First-principles data

| Compound | Symmetry | Case | Functional | Remark | Substitution energy E$_{sub}$ [eV] |
|---|---|---|---|---|---|
| Th$_{3}$Sb$_{4}$ | #220 | germanium incorporated on the antimony sublattice (Ge$_{Sb}$), 1 in 16 | DFT-r2SCAN | - | 1.0 |
| orthorhombic perovskite HfSrO$_{3}$ | #62 | yttrium incorporated on the strontium sublattice (Y$_{Sr}$), 1 in 8 | AM05 | doubtful: it includes the strain energy of another functional's geometry | 1.4 |
| CoAu2CuSn4 | P2/m | Cd substituting for Cu, 1 in 4 | r2SCAN+rVV10 | - | 0.9 |
| Al$_{3}$In$_{3}$P$_{5}$As | #1 | silicon incorporated on the indium sublattice (Si$_{In}$) (site 2 of 3), 1 in 6 | SCAN | doubtful: it includes the strain energy of another functional's geometry | 1.3 |
| Rh$_{9}$WSc$_{2}$ | #123 | niobium incorporated on the tungsten sublattice (Nb$_{W}$), 1 in 4 | DFT-r2SCAN | - | -1.1 |
| hexagonal perovskite Ta$_{4}$Ba$_{5}$O$_{15}$ | - | bismuth incorporated on the tantalum sublattice (Bi$_{Ta}$) (3-fold site), 1 in 4 | r2SCAN+rVV10 | doubtful: it includes the strain energy of another functional's geometry | 8.7 |
| PdPt$_{4}$MnAs | #123 | rhenium incorporated on the manganese sublattice (Re$_{Mn}$), 1 in 4 | DFT-PBEsol | - | 1.7 |
| BaInP | Pnma | Sb substituting for P, 1 in 8 | PET-OMat-S (machine-learned potential) | - | 0.3 |
| SrGa3Al4 | P4/mmm | Sn substituting for Al, 1 in 16 | WC | doubtful: it includes the strain energy of another functional's geometry | 0.3 |
| GaZnAg | #107 | cadmium incorporated on the zinc sublattice (Cd$_{Zn}$), 1 in 9 | SOGGA11 | doubtful: it includes the strain energy of another functional's geometry | 0.2 |
| Ni$_{6}$TaHf | #187 | aluminum incorporated on the nickel sublattice (Al$_{Ni}$) (site 1 of 2), 1 in 18 | SOGGA | - | 0.5 |
| cubic TiSrO$_{3}$ | - | bromine incorporated on the oxygen sublattice (Br$_{O}$), 1 in 24 | BEEF-vdW | doubtful: it includes the strain energy of another functional's geometry | 5.6 |
| Zn$_{5}$Rh$_{5}$Sr$_{2}$ | #47 | calcium incorporated on the strontium sublattice (Ca$_{Sr}$) (next to 12 Rh and 6 Zn), 1 in 4 | DFT-r2SCAN | - | -0.1 |
| Cd$_{2}$OS | #62 | zinc incorporated on the cadmium sublattice (Zn$_{Cd}$) (4-fold site), 1 in 16 | DFT-PBEsol | - | -0.7 |
| GaCr$_{4}$W | #216 | lead incorporated on the gallium sublattice (Pb$_{Ga}$), 1 in 4 | DFT-r2SCAN | - | 2.3 |
| CsPbBr3 | Cmcm | S substituting for Br (4-fold site), 1 in 18 | SevenNet-l3i5+D3(BJ) (machine-learned potential) | - | 1.9 |